Calculated properties

Calculations on the 12 O atoms (those within 4 Å of the defect) at an O vacancy holding one H (charge -1; as H on metal; the missing O was bonded to 2 In and 2 Zn; nearest metals Zn at 1.9 Å, In at 2.0 Å, In at 2.5 Å, Zn at 2.8 Å and In at 3.5 Å) in a-InGaZnO4 obtained at a quenching rate of 270 K ps⁻¹ with r²SCAN (remark: not checked against measurements; a learned potential made the glass; metals trap two of the electrons, and in HSE06 such forms are almost never as stable as charge +1; includes a lasting rearrangement of the glass; without the cell's charged background, about 0.2 eV higher per unit of positive charge) yield an average initial-state O 1s core-level binding energy shift relative to the same atoms in the defect-free structure of -0.11 eV.